First-principles data

crystal & case & functional & remark & result \\
\hline
T-phase (P42/nmc) HfO$_{2}$ (112) film with 12 layers of metal ions and vacuum on both sides & symmetry-restricted bare slab, Miller indices for a 3.6 × 3.6 × 5.2 Å cell & one-shot HSE06 on r2SCAN+rVV10 orbitals and geometries & not checked against measurements & E(parent bulk) − E(monoclinic P21/c bulk) 155.5 meV per cation \\
a free-standing (101) film of 8 cation layers cut from polar orthorhombic (Pca21) ZrO2 & polar axis c, with 2 × (F⁻ added on the positive face and O replaced by F on the negative face) per 37 Å² cell & LDA on r2SCAN+rVV10 geometries & not checked against measurements & E(parent bulk) − E(monoclinic P21/c bulk) 40.1 meV per cation; vacuum level on the side the polarization points toward minus that on the opposite side 1.65 eV \\